Calculated properties

compound & case & method & remark & result \\
\hline
gas-phase reaction ZnH(vinyl) → Zn + C2H4 & - & PBE0-D3(BJ) & not checked against measurements & activation enthalpy at 298 K (one step) 300.7 kJ/mol; activation entropy at 298 K and 1 bar (one step) 9 J/(mol K) \\
gas-phase reaction Zn(NEtMe)2 → ZnH(NEtMe) + MeN=CHMe & - & CCSD(T)//PBE0-D3(BJ) & not checked against measurements & activation enthalpy at 298 K (one step) 166.9 kJ/mol \\
gas-phase reaction Al(hfac)3 + H2O → Al(OH)(hfac)2 + Hhfac & hfac: hexafluoroacetylacetonato & ωB97M-V//PBE0-D3(BJ) & not checked against measurements; the saddle lies below the separated products; the barrier from the reactants' complex may be much higher & activation enthalpy at 298 K (one step, from separated reactants) 88.6 kJ/mol; Gibbs energy of activation at 298 K and 1 bar (one step, from separated reactants) 128 kJ/mol; Gibbs energy of activation at 500 K and 1 bar (one step, from separated reactants) 157 kJ/mol; Gibbs energy of activation at 700 K and 1 bar (one step, from separated reactants) 186 kJ/mol \\
SnCl₂ + Si₂H₆ → SnHCl + SiH₃SiH₂Cl (gas-phase ligand exchange) & - & PBE0-D3(BJ)//ωB97X-D3(BJ) & not checked against measurements; the saddle lies below the separated products & activation enthalpy at 298 K (from separated reactants, singlet path) 60.0 kJ/mol \\
gas-phase reaction AlEt3 → AlHEt2 + C2H4 & - & ωB97M-V//PBE0-D3(BJ) & this method missed its lab check & activation enthalpy at 298 K (one step) 123.7 kJ/mol; Gibbs energy of activation at 298 K and 1 bar (one step) 130 kJ/mol; Gibbs energy of activation at 500 K and 1 bar (one step) 132 kJ/mol; Gibbs energy of activation at 700 K and 1 bar (one step) 134 kJ/mol \\
the gas-phase reaction Li(OEt) → LiH + MeCHO & - & r2SCAN-D4//PBE0-D3(BJ) & not checked against measurements; the saddle lies below the separated products & activation enthalpy at 298 K (one step) 132.6 kJ/mol \\
gas-phase reaction AlH2(NEt2) → AlH2(NHEt) + C2H4 & - & ωB97M(2)//PBE0-D3(BJ) & not checked against measurements & activation enthalpy at 298 K (one step) 314.4 kJ/mol \\
gas-phase reaction GeMe3(NMe2) → GeHMe3 + MeN=CH2 & - & r2SCAN-D4//PBE0-D3(BJ) & not checked against measurements & activation enthalpy at 298 K (one step) 318.7 kJ/mol \\
gas-phase reaction GeH3(OtBu) → GeH2 + tBuOH & - & ωB97M-V//PBE0-D3(BJ) & not checked against measurements & activation enthalpy at 298 K (one step) 231.6 kJ/mol; Gibbs energy of activation at 298 K and 1 bar (one step) 231 kJ/mol; Gibbs energy of activation at 500 K and 1 bar (one step) 231 kJ/mol; Gibbs energy of activation at 700 K and 1 bar (one step) 230 kJ/mol \\
gas-phase reaction of RhCl(CO) with H₂ giving the oxidative-addition product RhH₂Cl(CO) & - & r2SCAN-D4//ωB97X-D3(BJ) & the same calculation in ωB97M-V missed its lab check on activation energies; spin-contaminated & activation enthalpy at 298 K (from separated reactants, singlet path) 25.1 kJ/mol \\
vapor-phase conversion of NbCl₅ to Nb(N(CH₃)₂)Cl₄ by protonolysis with HN(CH₃)₂ (byproduct HCl) & - & PW6B95-D3(BJ)//ωB97X-D3(BJ) & the same calculation in ωB97M-V missed its lab check on activation energies & activation enthalpy at 298 K (from separated reactants, singlet path) 33.8 kJ/mol \\
the gas-phase reaction Ru(C2H5)Cp(CO)2 + cyclo[OSiH2OSiH2] → Ru(OSiH2OSiH2CH2CH3)Cp(CO)2 & second reactant: a molecular model of a siloxane ring of two Si; surface modeled: silica & ωB97M-V//ωB97X-D3(BJ) & not checked against measurements; part of the path wasn't followed, so the barrier may be higher & activation enthalpy at 298 K (from separated reactants, singlet path) 173.7 kJ/mol \\
gas-phase reaction Si(CH3)3(N(CH3)2) + Si(OH)(OSiH3)3 → Si(CH3)3(OSi(OSiH3)3) + HN(CH3)2 & second reactant: a molecular model of a lone silanol; surface modeled: silica & PBE0-D3(BJ)//ωB97X-D3(BJ) & not checked against measurements & activation enthalpy at 298 K (from separated reactants, singlet path) 17.5 kJ/mol \\
the gas-phase reaction Ti(OtBu)4 + H2O → Ti(OH)(OtBu)3 + tBuOH & - & PBE0-D3(BJ) & not checked against measurements; the barrier from the reactants' complex may be much higher & activation enthalpy at 298 K (one step, from separated reactants) 21.8 kJ/mol; activation entropy at 298 K and 1 bar (one step, from separated reactants) -177 J/(mol K) \\
the gas-phase reaction ZnCl(StBu) → ZnCl(SH) + Me2C=CH2 & - & CCSD(T)//PBE0-D3(BJ) & not checked against measurements & activation enthalpy at 298 K (one step) 233.6 kJ/mol \\
homogeneous gas-phase protolytic reaction between Rh(CH₂CHCH₂)₃ and HCOOH producing Rh(CH₂CHCH₂)₂(HCOO) and CH₃CHCH₂ & - & PBE0-D3(BJ)//ωB97X-D3(BJ) & the same calculation in ωB97M-V missed its lab check on activation energies; part of the path wasn't followed, so the barrier may be higher & activation enthalpy at 298 K (from separated reactants, singlet path) 49.1 kJ/mol \\
gas-phase reaction Mo(MeCp)(CO)2(NO) + NH3 → Mo(NH2)(CO)2(NO) + MeCpH & - & PBE0-D3(BJ) & not checked against measurements; the saddle lies below the separated products; the barrier from the reactants' complex may be much higher & activation enthalpy at 298 K (one step, from separated reactants) 141.4 kJ/mol; activation entropy at 298 K and 1 bar (one step, from separated reactants) -149 J/(mol K) \\
gas-phase reaction Si(NEtMe)(OMe)3 → Si(NHMe)(OMe)3 + C2H4 & - & CCSD(T)//PBE0-D3(BJ) & not checked against measurements & activation enthalpy at 298 K (one step) 286.3 kJ/mol \\
gas-phase reaction SiCl3OCH(CH2N(CH3)2)(CH3) → CH3CHCHN(CH3)CH3 + SiCl3OH & - & ωB97M-V//PBE0-D3(BJ) & this method missed its lab check on main-group barriers & activation enthalpy at 298 K (one step) 230.8 kJ/mol \\
the gas-phase reaction CoCp(CO) + C6H5OH → CoH(OC6H5)Cp(CO) & second reactant: a molecular model of a phenolic hydroxyl; surface modeled: an oxidised carbon mask, or a resist & PW6B95-D3(BJ)//ωB97X-D3(BJ) & not checked against measurements & activation enthalpy at 298 K (from separated reactants, singlet path) 97.9 kJ/mol \\
gas-phase reaction Si(NEtMe)4 + HF → SiF(NEtMe)3 + HNEtMe & - & r2SCAN-D4//PBE0-D3(BJ) & not checked against measurements; the barrier from the reactants' complex may be much higher & activation enthalpy at 298 K (one step, from separated reactants) 24.6 kJ/mol \\
gas-phase reaction CH3CH2SH + SiH(NH2)3 → H2 + Si(NH2)3(SCH2CH3) & second reactant: a molecular model of a hydride on nitride; surface modeled: silicon nitride & PBE0-D3(BJ)//ωB97X-D3(BJ) & not checked against measurements & activation enthalpy at 298 K (from separated reactants, singlet path) 132.6 kJ/mol \\
the gas-phase abstraction AlH(CH3)2 + OH → Al(CH3)2 + H2O & - & r2SCAN-D4//ωB97X-D3(BJ) & the same calculation in ωB97M-V missed its lab check on activation energies; the saddle lies below the separated products & activation enthalpy at 298 K (from separated reactants, doublet path) -177.3 kJ/mol \\
the gas-phase addition MoO2Cl2 + N2H4 → MoO(NH2NH)(OH)Cl2 & - & r2SCAN-D4//ωB97X-D3(BJ) & not checked against measurements & activation enthalpy at 298 K (from separated reactants, singlet path) 39.7 kJ/mol \\
gas-phase reaction SiH2I2 + H2O → SiH2I(OH) + HI & - & ωB97M-V//PBE0-D3(BJ) & not checked against measurements; the barrier from the reactants' complex may be much higher & activation enthalpy at 298 K (one step, from separated reactants) 41.4 kJ/mol; Gibbs energy of activation at 298 K and 1 bar (one step, from separated reactants) 86 kJ/mol; Gibbs energy of activation at 500 K and 1 bar (one step, from separated reactants) 116 kJ/mol; Gibbs energy of activation at 700 K and 1 bar (one step, from separated reactants) 146 kJ/mol \\
the gas-phase reaction BiH2(NH2) → BiH + NH3 & - & PBE0-D3(BJ) & not checked against measurements; the products need a change of spin & activation enthalpy at 298 K (one step) 146.9 kJ/mol; activation entropy at 298 K and 1 bar (one step) 2 J/(mol K) \\
gas-phase reaction HF + Si(OH)(OSiH3)3 → H2O + SiF(OSiH3)3 & second reactant: a molecular model of a lone silanol; surface modeled: silica & CCSD(T)//ωB97X-D3(BJ) & not checked against measurements & activation enthalpy at 298 K (from separated reactants, singlet path) 73.7 kJ/mol \\
gas-phase reaction WBr4 + H2 → WHBr3 + HBr & - & ωB97M(2)//ωB97M-V & not checked against measurements; oxidative addition wasn't searched & activation enthalpy at 298 K (one step, from separated reactants) 117.0 kJ/mol \\
gas-phase reaction SnCl3(NiPr2) → SnCl3(NHiPr) + propene & - & CCSD(T)//PBE0-D3(BJ) & not checked against measurements & activation enthalpy at 298 K (one step) 269.6 kJ/mol \\
gas-phase reaction GeH3(tBu) → GeH4 + Me2C=CH2 & - & r2SCAN-D4//PBE0-D3(BJ) & not checked against measurements & activation enthalpy at 298 K (one step) 375.5 kJ/mol \\
gas-phase reaction TaBr5 + SiH4 → TaHBr4 + SiH3Br & - & PBE0-D3(BJ) & not checked against measurements & activation enthalpy at 298 K (one step, from separated reactants) 59.9 kJ/mol; activation entropy at 298 K and 1 bar (one step, from separated reactants) -138 J/(mol K) \\
gas-phase reaction BEt3 + NH3 → BEt2(NH2) + C2H6 & - & ωB97M-V//PBE0-D3(BJ) & not checked against measurements; the barrier from the reactants' complex may be much higher & activation enthalpy at 298 K (one step, from separated reactants) 91.3 kJ/mol; Gibbs energy of activation at 298 K and 1 bar (one step, from separated reactants) 138 kJ/mol; Gibbs energy of activation at 500 K and 1 bar (one step, from separated reactants) 169 kJ/mol; Gibbs energy of activation at 700 K and 1 bar (one step, from separated reactants) 199 kJ/mol \\